crystal	symmetry	system	method	remark	result
4H-CSi	P6_3mc, hexagonal	interstitial O neighboring Si-site Be, 4H polytype, charge -1, spin 1/2, on the quasi-cubic site of Si, about Cs symmetry, nucleus: C with 3 Si at 1.85 to 1.87 Å and 1 Be at 1.92 Å, 3.06 Å from the atom with the most spin	r²SCAN on HSE06 geometries	in a test radical the isotropic part was over 25% off the all-electron value	A_iso(¹³C) 31.0 MHz; b(¹³C) (where A∥ = a + 2b) 3.00 MHz
cubic diamond (C)	-	N on a lattice site neighboring Al on a lattice site, charge -1, spin 1/2, about Cs symmetry, nucleus: C with 4 C at 1.53 to 1.55 Å, 2.35 Å from the atom with the most spin, mean of 2 alike	DD-PBE0 on HSE06 geometries	-	A_iso(¹³C) 39.4 MHz; b(¹³C) (where A∥ = a + 2b) 2.93 MHz; local spin population from Voronoi analysis 0.030 electrons